Calculated properties

At the r2SCAN shifted to the HSE06 gap level, Ag2Al2SnS6 in #12 shows a refractive index for 589 nm light polarised parallel to the b-axis of 2.53, a refractive index at 589 nm for light polarized at 13° to a of 2.54 and an index of refraction at 589 nm for light polarized 22° from the c-axis of 2.61. At the r2SCAN+rVV10 level, Ba2Eu2Sb2O in #139 shows a Ba-5d N(EF) per eV per Ba atom of 0.030, a Eu-5d N(EF) per eV per Eu atom of 0.026, a Eu-4f N(EF) per eV per Eu atom of 0.27, a Sb-5s N(EF) per eV per Sb atom of 0.00, a Sb-5p N(EF) per eV per Sb atom of 0.005 and an O-2p N(EF) per eV per O atom of 0.010. At the r²SCAN level, La2Rh3ZnSi4 in P-4m2 shows a Bader partial charge averaged over La sites of 1.56 e, a Bader partial charge averaged over Rh sites of -1.23 e, a Bader partial charge averaged over Zn sites of 0.06 e and a Bader partial charge averaged over Si sites of 0.13 e. At the r²SCAN level, KMn5S8 in P-1 shows a ΔE_hull of 15 meV/atom, a cohesive energy per atom of 3.89 eV/atom and a theoretical density of 3.45 g/cm³. According to r²SCAN, Li2CuHfO4 in #119 has a shortest Cu–O bond length of 2.06 Å, a shortest Hf–O bond length of 2.06 Å and a shortest Li–O bond length of 2.06 Å. At the r²SCAN level, BaCaAu2Ge2 in #164 shows a shear modulus of 33.0 GPa, an E-modulus of 84.1 GPa, a ν of 0.27, a theoretical density of 8.19 g/cm³, a bulk modulus of 58.9 GPa and a universal anisotropy factor AU of 0.78. According to r²SCAN, UPu2S6 in Immm has a U-projected spin moment magnitude from a calculation with spin-orbit coupling of 1.51 μB, a Pu-projected spin moment magnitude from a calculation with spin-orbit coupling of 4.09 μB and a total spin magnetic moment with spin-orbit coupling of 9.61 μB per formula unit. According to r²SCAN, the 193Ir Mössbauer spectrum of VIr4Ga3 in I4/mmm has an Ir isomer shift relative to Ir metal of -0.36 mm/s. At the r²SCAN level, NbCr in Pm-3m (remark: metallic, and in good metals electrons carry most of the heat) shows a Pugh's ductility index (B/G) of 3.16, a longitudinal speed of sound of 5.63 km s⁻¹, a S-wave velocity VS of 2.65 km s⁻¹, a mean sound velocity vm of 2.99 km s⁻¹, a ΘD of 361 K and a κL,min of 1.0 W/mK. In the lab, CsSiTe3 (monoclinic) shows a density of 4.74 g/cm³ (calculated from X-ray cell). According to r2SCAN+rVV10, CsSiTe3 in Cc has a shear modulus of 7.3 GPa, an E-modulus of 18.8 GPa, a ν of 0.28, a theoretical density of 4.74 g/cm³, a bulk modulus of 14.1 GPa and a universal anisotropy factor AU of 1.4. According to r2SCAN shifted to the HSE06 gap, Sr3OS2 in #15 has a long-wavelength limit of the optical refractive index n∞ of 2.02, a high-frequency relative permittivity of 4.06, an optical constant n at 589 nm of 2.08, a long-wavelength Δn of 0.020, a Δn at 589 nm of 0.022 and an Abbe number (νd) of 20. According to r2SCAN+SOC, Ba5P4 in #64 has an energy separation of the spin-split valence bands of 0.00 meV, a valence-band spin-splitting constant of 0.00 eV Å, a magnitude of the conduction-band spin splitting of 0.00 meV and a spin-splitting parameter α of the conduction band of 0.00 eV Å. At the r2SCAN+U level, Ni4Mo4O17(O2) in P1 shows a single-crystal elastic constant C45 of 1.7 GPa, a single-crystal elastic constant C46 of 3.4 GPa and a single-crystal elastic constant C56 of 3.1 GPa. According to r²SCAN, Ag4Al5 in #12 has a shortest Ag–Al bond length of 2.73 Å and an Al–Al nearest-neighbor distance of 2.81 Å. According to r²SCAN, Na2NdDyS4 in #10 has a valence-band separation Ev1 − Ev2 of 0.00 eV. According to r²SCAN, Bi4V2O11 in #14 has a cell volume per atom of 14.4 Å³ per atom. According to r²SCAN, Y2CoC4 in #72 has an Y-4d N(EF) per eV per Y atom of 0.24, a Co-3d N(EF) per eV per Co atom of 0.58 and a C-2p N(EF) per eV per C atom of 0.078. At the r²SCAN level, TiCo2Au in P4/mmm shows a mean interband ε″ (800–2500 nm) of 27. According to r2SCAN+U, Mg14CoAlO16 in P4/mmm has a mh* along c of 2.5 m0. According to r2SCAN+U, Fe5V(PO4)6 in #1 has an energy separation between the spin-up and spin-down valence band maxima of 0.41 eV and an opposite-spin CBM relative to the overall CBM of 0.21 eV. According to r²SCAN, Sc2CoGe2 in C2/m has a relative change in magnetic moment per unit volumetric strain, (dM/M)/(dV/V) of 2.37 and a bulk modulus of 111 GPa. According to r2SCAN+rVV10, RbCuIrBr6 in #5 has a cell volume per atom of 31.4 Å³ per atom. According to r²SCAN, Pt6AgZn10 in #162 has a spectral width of the hyperbolic regime of 0.00 eV and a mean interband ε″ (800–2500 nm) of 53. According to r²SCAN, BaCa2(CO3)2F2 in Cmcm has a 5p-projected electron count per Ba site in the occupied bands of 6.0, a VBM-referenced center of mass of the occupied Ba 5p partial DOS of -10.31 eV, a 2p-projected electron count per C site in the occupied bands of 1.4, a VBM-referenced center of mass of the occupied C 2p partial DOS of -5.76 eV, a 2p-projected electron count per O site in the occupied bands of 4.9 and a VBM-referenced center of mass of the occupied O 2p partial DOS of -2.86 eV.